| Formula | Space group | Functional | Remark | ΔHf [eV per atom] | experiment |
|---|---|---|---|---|---|
| ZrSnS4 | P2/m, No. 10 | TPSS | doubtful: it includes the strain energy of another functional's geometry | -0.93 | - |
| NaBiTi2O6 | C2/m, No. 12 | revPBE | doubtful: it includes the strain energy of another functional's geometry | -2.31 | - |
| MgZnSc4N4F4 | F-43m, No. 216 | SevenNet-0 (machine-learned potential) | - | -2.13 | - |
| YAl3N4 | Pmmm, No. 47 | PBE+D2 | - | -1.19 | - |
| GeSi3 | P3m1 | PBE | - | 0.03 | - |
| wurtzite InAs | - | TPSS | doubtful: it includes the strain energy of another functional's geometry | -0.20 | InAs (F-43m): formation enthalpy = -58.6 kJ/mol (298 K) |
| theta-Al2O3 | C2/m, No. 12 | PBEsol | - | -3.02 | Al2O3 (rhombohedral, R-3c): formation enthalpy = -3.4735 eV/atom (298 K) |
| Ge2BiSbS5 | Cm, No. 8 | PET-OMat-S (machine-learned potential) | - | -0.23 | - |